Simulation summary

SrMnAuP in P4/nmm, no. 129 / r2SCAN / largest sphere-integrated spin magnetisation: 3.60 Bohr magnetons
Zr$_4$MnNiP$_2$ in Pm, no. 6 / r2SCAN / largest sphere-integrated spin magnetisation: 2.91 Bohr magnetons
MoCoZn$_2$ in P4mm, no. 99 / r2SCAN / largest sphere-integrated spin magnetisation: 1.44 Bohr magnetons
Mn$_2$Ti$_3$V(PO$_4$)$_6$ in P1, no. 1 / r2SCAN+U / largest sphere-integrated spin magnetisation: 4.36 Bohr magnetons
RaMnF$_4$ in Cmc2$_1$, no. 36 / r2SCAN+U / largest sphere-integrated spin magnetisation: 4.20 Bohr magnetons / altermagnetic stabilisation energy, min E$_{other}$ − min E$_{AM}$: -8.7 meV per magnetic atom
Ni$_6$InTe$_2$ in I4mm, no. 107 / r2SCAN / largest sphere-integrated spin magnetisation: 0.26 Bohr magnetons
Li$_4$FeCrO$_6$ in P1, no. 1 / r2SCAN+U / largest sphere-integrated spin magnetisation: 3.32 Bohr magnetons
Cs$_3$GdO$_3$ in C2/m, no. 12 / r2SCAN+rVV10 / largest sphere-integrated spin magnetisation: 6.77 Bohr magnetons